Simulation summary

Within PBEsol ΔSCF on r2SCAN+rVV10 geometries, a surface Ru atom (bonded to 9 Ru, and to Ru of the adsorbate; level with the adsorbate-free surface's top heavy atom; one of 2 alike) beside reacted (benzene)(1,3-cyclohexadiene)ruthenium (split into C12H13Ru (on Ru) and H (on Ru)) on clean Ru(0001) (areal coverage of 0.99 per square nanometer) (remark: its lab check passed, but had no case like this; other products may be lower) is found to have a Ru 3d5/2 core-electron binding energy (CEBE) from EF on a scale anchored to one measured line of 279.68 eV and a Ru 3d5/2 core-level shift with respect to the substrate line of -0.31 eV.

Within r2SCAN ΔSCF on r2SCAN+rVV10 geometries, a surface Ru atom (bonded to 6 Al and 4 Ru, and to F and Si of the adsorbate; level with the adsorbate-free surface's top heavy atom) beside intact adsorbed SiF4 on clean RuAl(110) (areal coverage of 1.00 per square nanometer) (remark: its lab check passed, but had no case like this; partly dissociated, with a bond stretched by over 18%; its calibration, in a metal, may not carry over; at best metastable, as a reacted form is lower) is found to have a Ru 3d5/2 core-electron binding energy (CEBE) from EF on a scale anchored to one measured line of 278.56 eV.